First-principles data

| Compound | Case | Functional | Remark | Result |
|---|---|---|---|---|
| Cu2O(100) with 5.6 bridging OH per nm² (a model of copper's native oxide) | reaction Mo(C6H6)2 → Mo(C6H6)* + C6H6, 1.43 nm² cell | r2SCAN+rVV10 | an unconfirmed saddle; its electronic state is in doubt | lower bound on the transition state's imaginary frequency 203 cm-1 |
| free pair of neutral cobalt and tellurium atoms | b = 0 trajectory on the lowest electronic state found, as a function of relative translational energy | scalar-relativistic CCSD(T) | not checked against measurements; less sure, as one determinant describes the pair poorly | distance of closest approach (at 1 eV) 1.825 Å |
| a-GaZnO (Ga:Zn = 1:5) | O atom (bonded to 4 Zn; 3.09 Å from the defect) at an O vacancy (charge +2; the missing O was bonded to 1 Ga and 3 Zn; nearest metals Zn at 2.1 Å, Zn at 2.2 Å, Zn at 2.3 Å, Ga at 2.4 Å and Zn at 3.5 Å) | HSE06 on r2SCAN geometries | such values missed their lab check; a learned potential made the glass; includes a lasting rearrangement of the glass | quadrupole coupling C_Q of ¹⁷O 2.60 MHz |
| Cu(111) (clean surface) | reaction Ru(tmm)(CO)3 → Ru(tmm)(CO)2* + CO* (Ru(tmm)(CO)3 = tricarbonyl(trimethylenemethane)ruthenium) at a full inhibitor layer of CF3COOH (bound by CF3COOH → C2O2F3* + ½ H2; 6.1 per nm²), less one molecule per cell,, 10 Pa gas pressure, 1.48 nm² cell | transition-state theory on optB88-vdW//r2SCAN+rVV10 | not checked against measurements; a surface atom is drawn up, over an unknown barrier; an unconfirmed saddle; the inhibitors move aside, over an unknown barrier; the product can fall back, so it assumes a further step that takes 1 s; with estimated vibrations | log10 of the net rate per site in s⁻¹, ignoring competing reactions (150 °C) -19.0; log10 of the net rate per site in s⁻¹, ignoring competing reactions (250 °C) -17.9; log10 of the net rate per site in s⁻¹, ignoring competing reactions (350 °C) -17.1 |
| reaction NbCp(CO)4(g) + 2 SiH4(g) → NbSi2(s) + 5/3 CH3CCH(g) + 4 CO(g) + 19/6 H2(g) | - | optB88-vdW//rev-vdW-DF2 | this method missed its lab check, putting depositions too far uphill | electronic reaction energy 4.40 eV; reaction free energy with each gas at 1 bar (200 °C) 0.22 eV; reaction free energy with each gas at 1 bar (300 °C) -0.59 eV; reaction free energy with each gas at 1 bar (400 °C) -1.39 eV |
| gaseous HSCH2CH2SH | name: 1,2-ethanedithiol | ωB97M-V without VV10//ωB97X-D3(BJ) | - | dipole moment 1.15 D |
| amorphous In-Ga-Zn oxide (In:Ga:Zn = 5:1:6) | Zn atom (neighbours O at 1.93, 1.96, 2.02 and 2.07 Å; nearest metal In at 2.86 Å; 4.72 Å from the defect) at an O vacancy holding one H (charge 0; as H on metal; the missing O was bonded to 2 In and 2 Zn; nearest metals In at 1.8 Å, In at 2.0 Å, In at 2.5 Å, Zn at 2.5 Å and Zn at 2.8 Å) | HSE06 on r2SCAN geometries | not checked against measurements; a learned potential made the glass; it may ionize in a larger cell; the isotropic part lacks core polarization; this form is never the stable one in HSE06 | isotropic ⁶⁷Zn hyperfine coupling 13.7 MHz; principal ⁶⁷Zn hyperfine value (smallest in size) 13.0 MHz; principal ⁶⁷Zn hyperfine value (middle in size) 13.2 MHz; principal ⁶⁷Zn hyperfine value (largest in size) 14.9 MHz |
| interstitial O in amorphous InGaZnO4 | at a site where it rests at charge 0 as a peroxide ion, with O bonded to Ga at 1.94 Å, Ga at 2.32 Å, and O bonded to Ga at 1.89 Å, Zn at 2.27 Å, Zn at 2.36 Å, Fermi level at the conduction band minimum, against ½O2 | DD-PBE0 | a learned potential made the glass; not checked against measurements, and a related check on crystals missed; one site in one model | formation energy (charge 0) 1.12 eV; formation energy (charge -2) -1.92 eV |